At the HSE level, Fr2Np3O14Te2 (space group P-1) shows a computed band gap of 3.41 eV.
According to HSE, Fe5K3F15 (space group Pbam) has a computed band gap of 0.00 eV.
According to HSE, MnCl2 (space group P-3m1) has a computed band gap of 4.66 eV.
At the r²SCAN level, Mg2Pt9Ge (space group P4/mmm) shows a computed band gap of 0.00 eV.
According to HSE, Ca4NF5 (space group Immm) has a computed band gap of 3.57 eV.
At the HSE level, BaCu2S3 (space group Immm) shows a computed band gap of 0.00 eV.
At the HSE level, ordered Sn0.5Ge0.5Se2 (space group P-42c) shows a computed band gap of 1.31 eV.
According to HSE, PtRaH6 (space group R-3m) has a computed band gap of 4.20 eV.
According to r²SCAN+rVV10, Ag8LaTe6 (space group R-3) has a computed band gap of 0.00 eV.
At the HSE level, BiMnK (space group P4/nmm) shows a computed band gap of 1.20 eV.
At the GW (G0W0@r²SCAN) level, GaAl4P5 (space group Imm2) shows a computed band gap of 2.58 eV.
As measured, Si0.5Ge0.5 (alloy, amorphous) has an optical gap of 1.45 eV (film, hydrogenated a-Si,Ge:H, about 50 at.% Ge, glow discharge, Tauc plot). According to HSE, GeSi (space group C2/m) has a computed band gap of 1.35 eV.
At the HSE level, C18H10FeN6Ni (space group Pnnm) shows a computed band gap of 3.29 eV.
At the r²SCAN+rVV10 level, InSb2Se (space group Cm) shows a computed band gap of 0.00 eV.
At the HSE level, NbTaSnO6 (space group P-31c) shows a computed band gap of 2.40 eV.
At the GW (G0W0@r²SCAN) level, ZrPtBa2O6 (space group Fm-3m) shows a computed band gap of 3.57 eV.
At the HSE level, SrY2IrO6 (space group P21/c) shows a computed band gap of 1.76 eV.
Measurements on GeS (Pnma) find a band gap of 1.7 eV (approximate value). According to HSE, GeS (space group P2_12_12_1) has a computed band gap of 1.75 eV.
At the HSE level, AgSr2As (space group Fm-3m) shows a computed band gap of 0.25 eV.
Experimentally, InF3 (R-3c) has a band gap of 8.2 eV. At the HSE level, InF3 (space group Pnma) shows a computed band gap of 6.42 eV.
At the HSE level, SrYNpO6 (space group P-31c) shows a computed band gap of 3.22 eV.
At the HSE level, Li2HfAsP (space group P3m1) shows a computed band gap of 0.00 eV.
According to r²SCAN+U+rVV10, CsGeVI6 (space group C2) has a computed band gap of 0.42 eV.
At the HSE level, BiMg2BaSb (space group P3m1) shows a computed band gap of 1.26 eV.